First-principles data

r2SCAN with HSE06 band edges gives Pb₂O₃ (P2₁/c, #14) an EC − EF at the n-type dopability limit of 0.36 eV.
r2SCAN+rVV10 with HSE06 band edges gives HgCd3Cl8 (R-3m) an EC − EF at the n-type dopability limit of 0.80 eV.
r2SCAN+rVV10 with HSE06 band edges gives orpiment (As₂S₃) an EC − EF at the n-type dopability limit of 0.35 eV.
r2SCAN+rVV10 with HSE06 band edges gives Bi₂AsS₂ (C2/m, #12) an EC − EF at the n-type dopability limit of -0.06 eV.
r2SCAN with HSE06 band edges predicts that Ba₂P₂TeO₉ (P1̄, #2) (remark: only lower bounds) has an EC − EF at the n-type dopability limit of 1.66 eV.
r2SCAN+rVV10 with HSE06 band edges predicts that Rb₂K₂OI₂ (I4/mmm, #139) (remark: only lower bounds) has an EC − EF at the n-type dopability limit of -0.45 eV.